Compound  Symmetry  System  Method  Remark  Result
wurtzite GaN  P63mc  B on Ga's site next to a vacancy of Ga, charge -2, spin 1/2, about C1 symmetry, nucleus: B with 4 N at 1.60 to 1.66 Å, part of the defect, 1.6 Å from the atom with the most spin  r2SCAN on HSE06 geometries  -  ¹¹B nuclear quadrupole coupling eQV_zz/h -0.31 MHz; net spin within the atom's Voronoi cell -0.015 electrons
cubic BN  -  boron monovacancy (V(B)), charge 0, spin 3/2, about Td symmetry, nucleus: B with 4 N at 1.56 Å, 2.97 Å from the atom with the most spin, mean of 6 alike  HSE06  -  ¹¹B nuclear quadrupole coupling eQV_zz/h -0.03 MHz; net spin within the atom's Voronoi cell 0.000 electrons
monoclinic HfO2  P21/c  B on Hf's site, charge +1, spin 1, about C1 symmetry, nucleus: B with 3 O at 1.36 to 1.40 Å and 1 Hf at 2.55 Å, part of the defect, 3.08 Å from the atom with the most spin  r2SCAN on HSE06 geometries  a lower, rearranged state exists  ¹¹B nuclear quadrupole coupling eQV_zz/h 3.44 MHz; net spin within the atom's Voronoi cell -0.001 electrons
α-quartz O₂Si  P3₂21  boron–carbon complex (B(Si)–C(O)), charge 0, spin 1/2, about C1 symmetry, nucleus: B with 2 O at 1.35 to 1.36 Å and 1 C at 1.55 Å, part of the defect, 1.55 Å from the atom with the most spin  HSE06  -  ¹¹B nuclear quadrupole coupling eQV_zz/h 4.10 MHz; EFG asymmetry (V_xx − V_yy)/V_zz 0.35; net spin within the atom's Voronoi cell 0.011 electrons; s-projected spin magnetization within the atom's PAW sphere -0.006 electrons; local p-channel spin population (PAW-sphere projection) -0.008 electrons
4H-CSi  -  boron–hydrogen complex (B(C)–Hᵢ), 4H polytype, charge -1, spin 1/2, on the quasi-cubic site of C, about Cs symmetry, nucleus: B with 1 H at 1.31 Å and 4 Si at 1.93 to 1.99 Å, part of the defect, 1.31 Å from the atom with the most spin  PBEsol on HSE06 geometries  this charge is never the stable one  ¹¹B nuclear quadrupole coupling eQV_zz/h 1.12 MHz; net spin within the atom's Voronoi cell 0.066 electrons
zincblende Si₀.₅Ge₀.₅  F-43m  boron–hydrogen complex (B(Ge)–Hᵢ), an ordered alloy, charge -1, spin 1/2, about C3v symmetry, nucleus: B with 1 H at 1.32 Å and 3 Si at 2.05 Å, part of the defect, 3.06 Å from the atom with the most spin  HSE06  this charge is never the stable one; probably depends on the cell's size  ¹¹B nuclear quadrupole coupling eQV_zz/h 1.01 MHz; EFG asymmetry (V_xx − V_yy)/V_zz 0.00; net spin within the atom's Voronoi cell 0.106 electrons; s-projected spin magnetization within the atom's PAW sphere 0.016 electrons; local p-channel spin population (PAW-sphere projection) 0.062 electrons
diamond cubic Si  Fd-3m  B on Si's site next to Ga on Si's site, charge -1, spin 1/2, about C3v symmetry, nucleus: B with 3 Si at 2.05 Å and 1 Ga at 2.32 Å, part of the defect and with the most spin  HSE06  probably depends on the cell's size  ¹¹B nuclear quadrupole coupling eQV_zz/h 1.27 MHz; EFG asymmetry (V_xx − V_yy)/V_zz 0.00; net spin within the atom's Voronoi cell 0.238 electrons; s-projected spin magnetization within the atom's PAW sphere 0.009 electrons; local p-channel spin population (PAW-sphere projection) 0.114 electrons